According to r2SCAN, W3IrC2 (space group P-6m2, no. 187) has a volume of 12.0 Å³ per atom.
At the PBEsol level, CsHf6Zr3N12 (space group P31m, no. 157) shows an energy of formation of -1.61 eV per atom.
According to HSE06, AlVO4 (space group Cmcm, no. 63) has a computed band gap of 4.75 eV.
According to r2SCAN, NaLiZnTe2 (space group P3m1, no. 156) has a density of 4.43 g/cm³, an energy above competing phases of 14 meV/atom and a cohesive energy of 2.65 eV/atom.
At the r2SCAN level, a (111)-oriented surface of Co2ZrAl (space group Fm-3m, no. 225) shows a surface energy of 2.51 J/m².
At the r2SCAN+rVV10, against HSE06's band edges level, the H interstitial in ZnAl2GeAs4 (space group I-42m, no. 121) shows a defect's donor level, below the conduction-band bottom of 0.67 eV, a defect's acceptor level, above the valence-band top of 0.94 eV, a defect's deepest level, from the nearer band edge of 0.67 eV and a formation energy of interstitial H⁺ at the valence-band top of 1.00 eV.
According to an optimally tuned hybrid (PBE-based, with a spin-orbit correction), La2AgPO2 (space group P63/mmc, no. 194) has a computed excess of the least direct gap over the band gap, by the optimally tuned hybrid of 0.01 eV.
At the r2SCAN, against HSE06's band edges level, P substituting for S in Li3Ba3CuZnGe2SiS12 (space group P1, no. 1) shows a defect's acceptor level, above the valence-band top of 1.35 eV, a defect's deepest level, from the nearer band edge of 1.35 eV and a defect's classical barrier to capture of 1.88 eV.